Q: What does r2SCAN give for an As-on-C substitution (site 1 of 3) in 6H-SiC [P6₃mc] (1/24 substitution) (remark: doubtful: it includes the strain energy of another functional's geometry)?
A: The substitution energy is 4.43 eV.

Task: estimate the SevenNet-l3i5 (machine-learned potential) result for a Si-on-Al substitution in tetragonal AlBN₂ [P4̄m2] (1/8 substitution).
Answer: substitution energy 0.46 eV

Task: estimate the PBEsol result for a Zn-on-Si substitution in orthorhombic NiSi₂ [Immm] (doped at 1 in 16, biaxially strained by +2% in the (110) plane).
Answer: substitution energy -0.07 eV

Q: What does rev-vdW-DF2 give for a Pd-on-Li substitution in tetragonal LiVO₂ [P4/mmm] (1/8 substitution) (remark: doubtful: it includes the strain energy of another functional's geometry)?
A: The substitution energy is 6.65 eV.

Q: What does r2SCAN give for a B-on-C substitution in orthorhombic LiC₆ [Cmmm] (1/24 substitution) (remark: doubtful: it includes the strain energy of another functional's geometry)?
A: The substitution energy is -0.90 eV.

Q: What does PBEsol give for In substituting for Si in zinc-blende SiGe [F-43m] (1 in 27)?
A: The substitution energy is 0.99 eV.

Q: What does PET-OMat-S (machine-learned potential) give for a Sb-on-Si substitution (site 2 of 2) in monoclinic SiO₂ [P2₁] (1/12 substitution)?
A: The substitution energy is 6.01 eV.

Q: What does PBE give for a Se-on-S substitution (site 1 of 4) in orthorhombic WMo₃S₈ [Pmm2] (1/16 substitution) (remark: doubtful: it includes the strain energy of another functional's geometry)?
A: The substitution energy is 0.36 eV.

Q: What does PBE give for a Pb-on-Al substitution in trigonal AlB₂P₃ [P3m1] (1/4 substitution)?
A: The substitution energy is 3.38 eV.

Task: estimate the MACE-MPA-0 (machine-learned potential) result for a Zr-on-Hf substitution in rock-salt HfC (1/16 substitution).
Answer: substitution energy 0.35 eV

Task: estimate the r2SCAN+D4 result for Sb substituting for S (site 1 of 5) in Zn6S5Se [Cm] (1 in 10) (remark: doubtful: it includes the strain energy of another functional's geometry).
Answer: substitution energy 3.47 eV

Task: estimate the r2SCAN result for a Ce-on-Ca substitution in rhombohedral CaB₃C₃ [R3m] (1/4 substitution).
Answer: substitution energy -1.21 eV

Task: estimate the PBE result for a P-on-O substitution (site 7 of 8) in monoclinic SnSiO₄ [P2₁] (1/16 substitution).
Answer: substitution energy 4.58 eV

Task: estimate the PBEsol result for an Ag-on-Mg substitution in rhombohedral MgZnSnGeO₆ [R3] (1/4 substitution).
Answer: substitution energy 6.75 eV

Q: What does MACE-MPA-0 (machine-learned potential) give for a Si-on-As substitution in monoclinic In₄AlGaP₄As₂ [P2] (1/4 substitution)?
A: The substitution energy is 1.25 eV.

Task: estimate the LDA result for As substituting for Se in HfSnS3Se [P3m1] (1 in 4) (remark: doubtful: it includes the strain energy of another functional's geometry).
Answer: substitution energy 2.12 eV